Computed values

crystal; symmetry; system; method; remark; result
Rh2ZnB; P21/m; neutral B vacancy, 32-atom cell; HSE06; -; electronic density of states near the Fermi level (within about 0.4 eV) 0.306 states/eV per atom
L12 Ni3Si; -; rhenium on the silicon site, sublattice concentration 1/8; AM05; -; electronic density of states near the Fermi level (within about 0.4 eV) 0.652 states/eV per atom
RhCo4Ga5; #123; -; SOGGA; -; "electronic density of states near the Fermi level (within about 0.4 eV) 0.540 states/eV per atom; spin polarization ratio near the Fermi energy 8.17 %; maximum local spin moment 0.232 μ_B"
Ta2NbCN2; Cm; Hf substituting for Ta (site 2 of 4), 1 in 12; PBEsol; -; electronic density of states near the Fermi level (within about 0.4 eV) 0.425 states/eV per atom
B1 ZrN; -; lithium on the zirconium site, 3.7% Li-doped; r2SCAN; -; electronic density of states near the Fermi level (within about 0.4 eV) 0.279 states/eV per atom
CaMg5Cu2; #71; -; optB88-vdW; -; electronic density of states near the Fermi level (within about 0.4 eV) 0.481 states/eV per atom
ScIr3B2; #191; magnesium on the scandium site, 11.1% Mg-doped; HSE03; doubtful: the cells may differ in a second way, such as a distortion that only some of them made, so their differences needn't come from the stated change; electronic density of states near the Fermi level (within about 0.4 eV) 0.181 states/eV per atom
Fe4RhPt; #216; neutral oxygen interstitial, supercell of 24 atoms; PBEsol; -; "electronic density of states near the Fermi level (within about 0.4 eV) 1.056 states/eV per atom; spin polarization ratio near the Fermi energy 19.70 %; net μ_spin per cell 36.84 μ_B; maximum local spin moment 2.348 μ_B"